Within optB88-vdW, CaYPt4Zn2 (space group P-6m2) is found to have a ΔEf of -0.9 eV/atom.
Within DD-PBE0, Cs2ThCl4IBr (space group Cm) is found to have a computed Eg (direct) of 6.880 eV.
Within WC, Fe (space group Fm-3m) (remark: doubtful) is found to have a density of states N(E) averaged over approximately EF ± 0.2 eV of 1.623 states/eV per atom and a mean magnitude of the group velocity on the Fermi surface of 3.741 10⁵ m/s.
Ni2Ge3O8 (space group C2/m) was studied in revPBE0, where its total magnetic moment per atom equals 0.3 μB per atom.
ScPdAuZn (space group F-43m) was studied in DFT-LDA, where its density of states N(E) averaged over approximately EF ± 0.2 eV equals 0.480 states/eV per atom and its mean magnitude of the group velocity on the Fermi surface equals 6.919 10⁵ m/s.
Within r2SCAN meta-GGA, ZnCrO4 (space group P2/c) is found to have a computed bandgap of 0.9 eV.
MnCoIrSn (space group Pmmm) was studied in optB88-vdW (remark: doubtful: it includes the strain energy of another functional's geometry), where its ΔEf equals 0.0 eV/atom.
HfTi2In (space group P4/mmm) was studied in WC (remark: doubtful), where its mean magnitude of the group velocity on the Fermi surface equals 2.201 10⁵ m/s.
Within DFT-LDA, VOBr (space group Pmmn) is found to have a density of states N(E) averaged over approximately EF ± 0.4 eV of 0.809 states/eV per atom, a near-EF spin polarization of 99.90 % and a largest atomic spin magnetic moment of 2.119 Bohr magnetons.
ScCo2BSi (space group I4mm) was studied in TM, where its density of states N(E) averaged over approximately EF ± 0.2 eV equals 0.380 states/eV per atom.
MoAu5 (space group Cmmm) was studied in SevenNet-0 (machine-learned potential) (remark: not the ground state), where its arithmetic mean of the Voigt and Reuss shear moduli equals 16.57 GPa, its isotropic Young's modulus in the Voigt–Reuss–Hill (VRH) scheme equals 47.82 GPa, its Hill-averaged Poisson ratio equals 0.443, its longitudinal wave speed cL in a polycrystal equals 3.057 km/s, its transverse elastic wave velocity in the polycrystal equals 0.981 km/s and its Debye characteristic temperature from elastic data equals 128.4 K.
Within rigid-ion Morse (force field), tetragonal SrTiO3 (space group I4/mcm) (+2% uniaxial strain along [100]) (remark: doubtful) is found to have a strain energy Es of 3.677 meV/atom and a longitudinal stress in uniaxial tension (+) or compression (−) of 4.811 GPa.
Ca3Se2Te (space group P-3m1) was studied in PET-OMAD-S (machine-learned potential), where its ΔEf equals -1.9 eV/atom.
Within rigid-ion Morse (force field), MgAl2O4 (space group Cmcm) (+2.25% uniaxial strain parallel to [100]) is found to have a strain energy Es of 5.439 meV/atom and a longitudinal stress in uniaxial tension (+) or compression (−) of 8.909 GPa.
Na2HfSO6 (space group R-3) was studied in HSE06 hybrid DFT, where its computed Eg (direct) equals 5.088 eV.
Within PET-MAD-S 1.6+D3(BJ) (machine-learned potential), CsSnAlF6 (space group P1) is found to have a ΔEf of -3.2 eV/atom.